Computed values

A tantalum substitutional on hafnium in polar orthorhombic hafnium oxide [Pca21, orthorhombic] (most stable geometry for each charge state) was studied in HSE06 (remark: the supercell may bias an open shell's anisotropy; not checked against measurements), where its biaxial strain coefficient of the formation energy, (001) plane, tensile strain positive, charge state q = 0 equals 44 meV/% and its dE_f/dε (uniaxial stress ∥ [100], tensile ε > 0, q = 0) equals 9 meV/%.
Within r²SCAN, a silver interstitial in quartz (silica) [P3221, trigonal] (most stable geometry for each charge state) (remark: the supercell may bias an open shell's anisotropy; not checked against measurements) is found to have a ∂E^f/∂ε_biax, (001) plane, tensile ε > 0, q = +2, EF = VBM of -54 meV/%, a minimum ∂E_form/∂ε over orientations, uniaxial tension along [100] with lateral relaxation, charge state +2, Fermi level at Ev of -44 meV/% and a maximum strain derivative of the defect formation energy over orientations, uniaxial tension along [100], charge state +2, Fermi level at the VBM of 19 meV/%.
A rhenium substitutional on silicon in β-silicon nitride [P63/m, hexagonal] (most stable geometry for each charge state) was studied in HSE06 (remark: the supercell may bias an open shell's anisotropy; not checked against measurements), where its biaxial strain coefficient of the formation energy, (001) plane, tensile strain positive, charge state q = 0 equals -121 meV/%, its dE_f/dε for uniaxial stress ∥ [100] (ε > 0 in tension, q = 0, min. over orientations) equals -101 meV/% and its maximum ∂E_form/∂ε over orientations, uniaxial tension along [100] with lateral relaxation, charge state 0 equals 26 meV/%.
Within r²SCAN, a chlorine substitutional on oxygen in baddeleyite (zirconia) (most stable geometry for each charge state) (remark: the supercell may bias an open shell's anisotropy; not checked against measurements) is found to have a biaxial strain coefficient of the formation energy, (001) plane, tensile strain positive, charge state q = 0 of -232 meV/% and a dE_f/dε (uniaxial stress ∥ [100], tensile ε > 0, q = 0) of -13 meV/%.
Within HSE06, a nickel substitutional on germanium in argutite (germanium dioxide) (most stable geometry for each charge state) (remark: the supercell may bias an open shell's anisotropy; not checked against measurements) is found to have a ∂E^f/∂ε_biax, (001) plane, tensile ε > 0, q = -2, EF = VBM of -125 meV/% and a first derivative of the defect formation energy with respect to tensile strain, [100] uniaxial stress, q = -2, Fermi level pinned at the top of the valence band of -34 meV/%.
An oxygen interstitial in sapphire (alumina) (most stable geometry for each charge state) was studied in r²SCAN (remark: the supercell may bias an open shell's anisotropy; not checked against measurements), where its ∂E^f/∂ε_biax, (001) plane, tensile ε > 0, q = +1, EF = VBM equals -174 meV/%, its minimum ∂E_form/∂ε over orientations, uniaxial tension along [100] with lateral relaxation, charge state +1, Fermi level at Ev equals -110 meV/% and its maximum strain derivative of the defect formation energy over orientations, uniaxial tension along [100], charge state +1, Fermi level at the VBM equals -37 meV/%.
Within r²SCAN, a platinum substitutional on gallium in monoclinic IGZO (InGaZnO4) [P2/m, monoclinic] (ordered cation distribution, stable (not metastable) configuration for each charge state) (remark: the supercell may bias an open shell's anisotropy; not checked against measurements) is found to have a biaxial strain coefficient of the formation energy, (001) plane, tensile strain positive, charge state q = 0 of -99 meV/% and a dE_f/dε (uniaxial stress ∥ [100], tensile ε > 0, q = 0) of 34 meV/%.
A copper substitutional on tin in rutile tin dioxide (most stable geometry for each charge state) was studied in HSEsol (remark: the supercell may bias an open shell's anisotropy; not checked against measurements), where its ∂E^f/∂ε_biax, (001) plane, tensile ε > 0, q = +1, EF = VBM equals 15 meV/% and its first derivative of the defect formation energy with respect to tensile strain, [100] uniaxial stress, q = +1, Fermi level pinned at the top of the valence band equals 3 meV/%.
Within HSE06, a vacancy of O next to a vacancy of O in cubic Y2O3 [Ia-3] (in its lowest form at each charge) (remark: the supercell may bias an open shell's anisotropy; not checked against measurements) is found to have a lowest (most negative or least positive) strain derivative of the formation energy among defect orientations, (001) biaxial tension, charge state +1, Fermi level at the valence band maximum of -31 meV/%, an upper bound over defect orientations of the formation energy change per unit tensile biaxial strain in the (001) plane, charge +1, Fermi level at VBM of 5 meV/%, a minimum ∂E_form/∂ε over orientations, uniaxial tension along [110] with lateral relaxation, charge state +1, Fermi level at Ev of -20 meV/% and a maximum strain derivative of the defect formation energy over orientations, uniaxial tension along [110], charge state +1, Fermi level at the VBM of 23 meV/%.
Within r²SCAN, a missing oxygen atom paired with a missing oxygen atom in cubic scandium oxide (most stable geometry for each charge state) (remark: the supercell may bias an open shell's anisotropy; not checked against measurements) is found to have a lowest (most negative or least positive) strain derivative of the formation energy among defect orientations, (001) biaxial tension, charge state -1, Fermi level at the valence band maximum of -36 meV/%, an upper bound over defect orientations of the formation energy change per unit tensile biaxial strain in the (001) plane, charge -1, Fermi level at VBM of -1 meV/%, a minimum ∂E_form/∂ε over orientations, uniaxial tension along [110] with lateral relaxation, charge state -1, Fermi level at Ev of -37 meV/% and a maximum strain derivative of the defect formation energy over orientations, uniaxial tension along [110], charge state -1, Fermi level at the VBM of 16 meV/%.
A carbon substitutional on oxygen in magnesium oxide (MgO) (most stable geometry for each charge state) was studied in r²SCAN (remark: the supercell may bias an open shell's anisotropy; not checked against measurements), where its ∂E^f/∂ε_biax, (001) plane, tensile ε > 0, q = -1, EF = VBM equals -139 meV/%, its minimum ∂E_form/∂ε over orientations, uniaxial tension along [110] with lateral relaxation, charge state -1, Fermi level at Ev equals -87 meV/% and its maximum strain derivative of the defect formation energy over orientations, uniaxial tension along [110], charge state -1, Fermi level at the VBM equals -45 meV/%.
A magnesium substitutional on gallium in β-gallium oxide [C2/m, monoclinic] (most stable geometry for each charge state) was studied in HSE06 (remark: the supercell may bias an open shell's anisotropy; not checked against measurements), where its ∂E^f/∂ε_biax, (001) plane, tensile ε > 0, q = +1, EF = VBM equals -151 meV/% and its first derivative of the defect formation energy with respect to tensile strain, [100] uniaxial stress, q = +1, Fermi level pinned at the top of the valence band equals -59 meV/%.
Within DD-r2SCAN, Ru on In's site in bixbyite In2O3 [Ia-3] (in its lowest form at each charge) (remark: the supercell may bias an open shell's anisotropy; not checked against measurements) is found to have a lowest (most negative or least positive) strain derivative of the formation energy among defect orientations, (001) biaxial tension, charge state +1, Fermi level at the valence band maximum of 50 meV/%, an upper bound over defect orientations of the formation energy change per unit tensile biaxial strain in the (001) plane, charge +1, Fermi level at VBM of 77 meV/%, a minimum ∂E_form/∂ε over orientations, uniaxial tension along [110] with lateral relaxation, charge state +1, Fermi level at Ev of 17 meV/% and a maximum strain derivative of the defect formation energy over orientations, uniaxial tension along [110], charge state +1, Fermi level at the VBM of 34 meV/%.